1. Fe2CoNi (space group F-43m): r²SCAN formation energy 0.0 eV/atom